First-principles data

- PtCo4Pd (P3m1): PET-OMat-S (machine-learned potential) (remark: without LO-TO splitting) highest optical phonon frequency at Γ 281 cm-1
- LaPo (Fm-3m): optB88-vdW (remark: without LO-TO splitting) highest optical phonon frequency at Γ 125 cm-1
- Ni5Co3 (P4/mmm, No. 123): MACE-MPA-0 (machine-learned potential) (remark: without LO-TO splitting) highest optical phonon frequency at Γ 253 cm-1
- SrBrCl (Cmmm): rev-vdW-DF2 (remark: without LO-TO splitting) highest optical phonon frequency at Γ 220 cm-1
- ordered MoS0.5Se1.5 (P3m1, No. 156), (0001) in-plane biaxial strain of -3%: rev-vdW-DF2 (remark: without LO-TO splitting) highest optical phonon frequency at Γ 436 cm-1
- VGa (Cmcm): PET-MAD-S 1.6 (machine-learned potential) (remark: without LO-TO splitting) highest optical phonon frequency at Γ 312 cm-1
- AgW (Pm-3m, No. 221): MACE-MPA-0 (machine-learned potential) (remark: without LO-TO splitting) highest optical phonon frequency at Γ 150 cm-1
- Cd7Gd3 (Cmmm, No. 65): DFT-r2SCAN (remark: without LO-TO splitting) highest optical phonon frequency at Γ 145 cm-1